DFT results

Q: What does transition-state theory on r²SCAN+rVV10 give for the reaction [C3H7O]* + HfCp(NMe2)3 → NMe2* + [C3H7O]Hf(C5H5)(NMe2)2 (HfCp(NMe2)3 = (cyclopentadienyl)tris(dimethylamido)hafnium) at a full inhibitor layer of isopropanol (bound by iPrOH + OH* → C3H7O* + H2O; 5.0 per nm²) on a-HfO2 with an OH site density of 6.7 sites/nm² (at a gas pressure of 10 Pa, in a 1.19 nm² simulation cell) (remark: not checked against measurements; from a constrained structure, not a true saddle; one patch of a glass that a learned potential made; with estimated vibrations)?
A: The activation energy of the reaction from the adsorbed state, from the local Arrhenius slope at 250 °C is 4.89 eV, the log10 of the prefactor of the reaction from the adsorbed state in s⁻¹ at 250 °C is 8.1, the log10[k(250 °C)/s⁻¹] for the adsorbed precursor state reacting is -39.0 and the log10 of the reaction probability at 250 °C is -51.8.

Q: What does a mean-field microkinetic model on rev-vdW-DF2 (worse than guessing on published processes) give for thermal ALD of CuAl2 on Al-terminated θ-CuAl2(001) from [Cu(iPr-amd)]2, then Al(C2H5)3 (doses: 10 Pa for 2 s then 100 Pa for 10 s, with 5 s purges, iPr-amd: N,N'-diisopropylacetamidinate) (remark: this model missed its lab check; the precursor already loosens a ligand as it lands; the model has no sink for the precursor's carbon, so any that stays limits growth; saturation is unsure, as dense layers rebuild the surface; the cycles deposit an excess of the co-reactant's metal, with solid AlN favoured; the co-reactant alone keeps depositing its own metal)?
A: The net Al GPC at 400 °C is 2.7 atoms/nm² and the net Cu GPC at 400 °C is 0.015 atoms/nm².

Task: estimate the PBE0-D3(BJ)//ωB97X-D3(BJ) result for the gas-phase ion-pair formation e⁻ + AuMe3(PMe3) → AuMe2(PMe3)⁺ + CH3⁻ + e⁻ (remark: not checked against measurements).
Answer: thermochemical onset at 0 K 8.25 eV

Task: estimate the DFT-r2SCAN result for the Ru-F complex formed by replacing two Cu atoms with one Ru and one F in Cu (#225) (108-site supercell, 2.90 Å apart, on lattice sites 2.53 Å apart, sharing no host neighbours).
Answer: d_min(F-Cu) 2.18 Å and offset Δr(F) from the lattice site 0.45 Å

Task: estimate the PBEsol on HSE06 geometries result for the nitrogen-magnesium pair (NO–MgSi) in alpha-quartz SiO2 (charge -1, spin 1, about C1 symmetry, nucleus: O with 2 Si at 1.60 to 1.62 Å, 2.69 Å from the atom with the most spin).
Answer: ¹⁷O isotropic hyperfine coupling constant -0.15 MHz, axial component of the ¹⁷O hyperfine tensor, (A∥ − A_iso)/2 -3.35 MHz, electric quadrupole interaction constant eQV_zz/h of O-17 -4.85 MHz and atomic spin population (Voronoi partitioning) 0.044 electrons

Q: What does r²SCAN+rVV10 on rescaled rev-vdW-DF2 geometries give for Ge-substituted tetragonal WSi2(112) (Si-terminated, one Si → Ge, site depth 2.5 Å) (remark: the same calculation in rev-vdW-DF2 missed its lab check on pure metals)?
A: The substitutional formation energy E_form (Ge supplied by solid germanium, Si removed to solid silicon) is 0.80 eV and the seg. energy (ref. like site at depth 4.4 Å, negative favors this site) is 0.14 eV.

Q: What does r²SCAN + harmonic transition-state theory give for an O vacancy near the interface of amorphous HfO2 on amorphous InGa3Zn2O8 (1.0 Å into the amorphous HfO2 from interface 1, total charge 0, reaction: the O vacancy + H2 → 2 H on its cations) (remark: one path at one site in one model; the H2 is bound to the site; only H's modes are counted; no tunnelling; not checked against measurements)?
A: The ratio of reverse rate constants for H and D, k_r(H)/k_r(D), at 125 °C is 1.4 and the ratio of reverse rate constants for H and D, k_r(H)/k_r(D), at 400 °C is 1.4.

Q: What does a collision-limit estimate on PBE0-D3(BJ) give for the gas-phase reaction MnF2 → MnF + F (remark: not checked against measurements)?
A: The log10 of the upper limit to the high-pressure-limit rate constant (s⁻¹) at 200 °C is -41.3, the log10 of the upper limit to the high-pressure-limit rate constant (s⁻¹) at 300 °C is -31.1 and the log10 of the upper limit to the high-pressure-limit rate constant (s⁻¹) at 400 °C is -24.0.